## Te₄O₆ClF₃ [P1, #1]
rev-vdW-DF2 results
volume per atom: 15.6 A^3/atom

## Ti5Pt [P2/m]
PET-OMAD-S (machine-learned potential) results
Hill-averaged shear modulus G_H: 24.46 GPa
Young's modulus (Voigt–Reuss–Hill average): 68.75 GPa
polycrystalline Poisson's ratio ν (Hill average): 0.406
longitudinal acoustic velocity (polycrystalline average): 4.513 km s⁻¹
transverse wave speed c_T in a polycrystalline solid: 1.799 km s⁻¹
Θ_D (elastic): 241.2 K

## Co₂NiAgAl₄(100) [Cmmm, #65], d_slab = 9.1 Å
DFT (r2SCAN) results
E_surf: 1.84 J/m2

## Co₃Pd₃HfGe₄ [Pm, #6]
HISS results
computed bandgap: 0.00 eV

## Mg₂Pd₄In₃ [P3̄m1, #164]
r²SCAN+rVV10 results
DOS within ~0.4 eV of E_F: 0.352 states/eV per atom

## kotoite-type Co₃B₂O₆, Fe-on-Co substitution (site 1 of 2), 1 of 12 replaced
hybrid DFT (HSE06) results
remark: not the ground state
computed largest gap near E_F: 3.158 eV
computed occupied-unoccupied gap: 3.158 eV
total spin moment m_s of the cell: 37 μB
maximum site-projected spin moment: 3.587 μB

## 2H-NbS2 [P63/mmc], La substituting for Nb, 1 in 8
r²SCAN+D3(BJ) results
remark: doubtful: it includes the strain energy of another functional's geometry
energy of substitution: 0.86 eV

## HfTiNiSi₂ [I4̄m2, #119], Zr-on-Hf substitution, 1 of 5 replaced
DFT (PBEsol) results
energy of substitution: -0.33 eV

## YCuIn(101̄0) [P6̄2m, #189], d_slab = 6.4 Å
SG4 results
remark: doubtful: it includes the strain energy of another functional's geometry
E_surf: 1.54 J/m2

## Pd5Au2Cu [Pbam], neutral Pd vacancy (site 1 of 3), 32-atom cell, from the pure elements
r²SCAN+SOC results
remark: doubtful: it includes the strain energy of another functional's geometry
defect formation energy: 1.24 eV

## Ni₃Ge(100) [Pmmn, #59], d_slab = 8.1 Å
hybrid DFT (HSE06) results
computed bandgap: 0.00 eV

## Zr₃TaAl₂C₂ [Cm, #8]
DFT (r2SCAN) results
DOS within ~0.4 eV of E_F: 0.332 states/eV per atom
mixing energy relative to Ta₂AlC and Zr₂AlC in the P63/mmc structure: -13.41 meV/atom

## Ga₃AlAs₂Sb₂ [C2, #5], neutral Al-on-Sb antisite defect, supercell of 48 atoms
DFT (r2SCAN) results
mean radial displacement of the defect's first coordination shell (positive outward): -0.104 angstrom
largest displacement of a host atom: 0.181 angstrom

## RhCu₄Ag₄ [I4/mmm, #139]
DFT (LDA) results
DOS within ~0.4 eV of E_F: 0.471 states/eV per atom

## NiAl₁₂ [Im3̄, #204], neutral Al-on-Ni antisite defect, supercell of 52 atoms
DFT (PBEsol) results
DOS within ~0.4 eV of E_F: 0.384 states/eV per atom

## Y₂ScZn [P4mm, #99]
DFT (r2SCAN) results
length of lattice vector a: 3.467 angstrom
unit cell dimension c: 8.650 angstrom
theoretical density: 4.601 g/cc
average nearest-neighbor distance: 3.073 angstrom
shortest nearest-neighbor distance: 2.852 angstrom

## Pt₄Ag₂Se₇S [C2, #5], closely spaced dopants
PET-OMAD-S (machine-learned potential) results
energy of the pair relative to the two isolated defects: -0.032 eV

## Sc3SnO [P4/mbm]
SevenNet-l3i5 (machine-learned potential) results
remark: doubtful
compression modulus: 76 GPa

## Ti₃S [Cmcm, #63], Cl-on-S substitution, 1 of 6 replaced
PET-OMat-S (machine-learned potential) results
energy of substitution: 2.18 eV

## MgVI₄ [R3̄m, #166], Sc-on-Mg substitution, 1 of 4 replaced
rVV10 results
total spin moment m_s of the cell: 13 μB
maximum site-projected spin moment: 2.792 μB

## Pb₈S₃Se₄Te [P4/mmm, #123], Cl-on-Se substitution (site 2 of 2), 1 of 8 replaced
DFT (LDA) results
remark: doubtful
energy of substitution: -0.43 eV

## Y₂Co₃ZnGe₄ [C222, #21], Sc-on-Y substitution, 1 of 6 replaced
AM05 results
DOS within ~0.4 eV of E_F: 0.742 states/eV per atom
spin polarization ratio near the Fermi energy: -13.11 %
total spin moment m_s of the cell: 1.883 μB
maximum site-projected spin moment: 0.666 μB

## Si₆C [R3m, #160]
hybrid DFT (HSE06) results
DOS within ~0.4 eV of E_F: 0.029 states/eV per atom

## SnSi [P2₁, #4]
optB88-vdW results
50th-percentile optical transition energy: 1.783 eV

## fergusonite yttrium niobate [C2/c, #15], In-on-Nb substitution, 1 of 4 replaced
DFT (PBEsol) results
energy of substitution: 8.70 eV

## Mg₃WO₆(010) [P2₁/c, #14], d_slab = 10.6 Å
N12-SX results
remark: doubtful: it includes the strain energy of another functional's geometry
E_surf: 1.22 J/m2

## PtTeSe4 [P-1], sheet, 3 layers
HSEsol results
computed bandgap: 0.65 eV

## Ti₂Pd₂Sn(101̄1) [R3̄m, #166], d_slab = 7.4 Å
MS0 results
DOS within ~0.2 eV of E_F: 0.616 states/eV per atom
spin polarization ratio near the Fermi energy: 3.07 %
maximum site-projected spin moment: 1.157 μB

## Be6Mn8Si6O24SeS [P23]
HISS results
remark: not the ground state
compression modulus: 128 GPa

## MgSiO3 post-perovskite [Cmcm], B substituting for Si, 1 in 12
DFT (r2SCAN) results
energy of substitution: 5.17 eV

## BaB₂GeO₆ [R3̄, #148], P-on-O substitution, 1 of 24 replaced
r²SCAN+rVV10 results
total spin moment m_s of the cell: 1 μB
maximum site-projected spin moment: 0.306 μB

## KGeTe₃(001) [P1̄, #2], d_slab = 13.0 Å
DFT (r2SCAN) results
ionization potential (IP): 3.87 eV